DFT results

Calculations on Al_Re at the (0001) I2 stacking fault in Re (space group P63/mmc) with RPBE on r2SCAN geometries (remark: not checked against measurements; the reference site may not be converged) yield a segregation energy at the site closest to the fault plane (negative = bound) of 0.040 eV and an E_seg at the most stable site near the fault, negative for binding of -0.057 eV.
With r²SCAN, we obtain for As_Ga at the (0001) I2 stacking fault in GaN (space group P63mc) (charge state 0) (remark: not checked against measurements) a segregation energy at the site closest to the fault plane (negative = bound) of -0.088 eV and a change in fault energy per 1% of sites, estimated for a dilute random solid solution of -0.7 mJ/m².
Calculations on In on Cd's site at the coherent twin boundary on (111) in CdTe (space group F-43m) (a rotation twin, charge +1) with PBEsol on r2SCAN geometries (remark: not checked against measurements) yield a dopant segregation energy at the site closest to the fault plane, taken from the side of the polar fault with the lower dopant energy, negative values meaning segregation is favored of 0.005 eV and a minimum segregation energy over sites near the planar fault, for the side of the polar fault on which the defect has the lower energy, negative if bound to the fault of 0.001 eV.
With HSE06 on r2SCAN geometries (VASP), we obtain for As_Ge at the (0001) I3 (T2) stacking fault in Ge (space group P63/mmc) (charge state +1) (remark: not checked against measurements) a segregation energy at the site closest to the fault plane (negative = bound) of -0.004 eV.
With r²SCAN, we obtain for rhenium on an iridium site at a coherent twin boundary (CTB) on (111) in Ir (space group Fm-3m) (remark: not checked against measurements; the reference site may not be converged) a segregation energy at the site closest to the fault plane (negative = bound) of -0.094 eV.
Calculations on In_Rh in RhSi(011) (structure type MnP, Si termination, depth 0.8 Å) (indexed with b < a < c, In off-site after relaxation) with RPBE on rescaled rev-vdW-DF2 geometries (remark: the same calculation in rev-vdW-DF2 missed its lab check on pure metals; reference state: a whole plane shifted sideways, so it may depend on the slab's size) yield a solute segregation energy (zero at the corresponding site 3.3 Å deep, negative where this site is more stable) of -1.13 eV.
With PBEsol on r2SCAN geometries, we obtain for interstitial boron at a coherent (112) twin boundary in Ta (space group Im-3m) (with an in-plane translation away from the ideal structure) (remark: not checked against measurements; may be too low, as whole planes slid; may not be converged with the cell's size) an E_seg at the most favorable fault site, negative for attraction to the fault of -0.566 eV.
With HSE06 on r2SCAN geometries (VASP), we obtain for tin on an arsenic site at a coherent twin boundary (CTB) on (111) in BAs (space group F-43m) (rotational twin, charge state -1) (remark: not checked against measurements; uncertain by about 0.005 eV from the potential step across the fault) a dopant segregation energy at the site closest to the fault plane, taken from the side of the polar fault with the lower dopant energy, negative values meaning segregation is favored of -0.085 eV.
With HSE06 on r2SCAN geometries (VASP), we obtain for Sn_Ga at the (111) intrinsic stacking fault in GaP (space group F-43m) (charge state +1) (remark: not checked against measurements; uncertain by about 0.005 eV from the potential step across the fault) a dopant segregation energy at the site closest to the fault plane, taken from the side of the polar fault with the lower dopant energy, negative values meaning segregation is favored of -0.030 eV.
With RPBE on r2SCAN geometries, we obtain for Ru on Ti's site at the stacking fault on (001) in TiSi2 (space group Fddd) (with a shift of 1/4[110], axes b < a < c) (remark: not checked against measurements) a segregation energy at the site closest to the fault plane (negative = bound) of -0.130 eV.
With HSE06 on r2SCAN geometries, we obtain for interstitial He at the antiphase boundary on (110) in AlAs (space group F-43m) (after sliding sideways from the ideal structure, charge 0) (remark: not checked against measurements) an E_seg at the most favorable fault site, negative for attraction to the fault of -0.031 eV.
With r2SCAN (VASP), we obtain for Sn_In at the (111) intrinsic stacking fault in InP (space group F-43m) (charge state +1) (remark: not checked against measurements; uncertain by about 0.005 eV from the potential step across the fault) a dopant segregation energy at the site closest to the fault plane, taken from the side of the polar fault with the lower dopant energy, negative values meaning segregation is favored of 0.018 eV and a minimum segregation energy over sites near the planar fault, for the side of the polar fault on which the defect has the lower energy, negative if bound to the fault of 0.000 eV.